First-principles data

Crystal  System  Method  Remark  Result
vacancy of Zr in free-standing monolayer ZrNCl (β)  -  r2SCAN+rVV10  not checked against measurements  E$_{f}$ (q = 0) vs. hcp Zr 10.77 eV
(111) surface of silicon with every outermost atom terminated by a single hydrogen atom  etch step (*Si)GeH2(OH) → *SiH + GeH(OH)(g) (GeH(OH) leaving), 1.15 nm² cell  HSE06-D3(BJ)//r2SCAN+rVV10  r2SCAN+rVV10 missed its lab check on desorption  reaction energy for infinitely separated products 1.60 eV; desorption energy of the gas-phase product 0.49 eV
MeOH adsorbed on bare bixbyite Y2O3(111)  coverage 0.52 per nm², intact  r2SCAN+rVV10  at best metastable, as a reacted form is lower in r2SCAN+rVV10  total Bader charge summed over the adsorbate atoms, net of nuclear charge -0.05 e; adsorption-induced vacuum level shift -0.12 eV
a regular Zn-O bond near the interface of amorphous HfO2 on amorphous InGaZnO4  0.4 Å into the amorphous HfO2 from interface 1, total charge 0, reaction: Zn-O + H2 → Zn-H + H-O  HISS  one path at one site in one model; the products have a lower arrangement; not checked against measurements  reverse activation energy 0.48 eV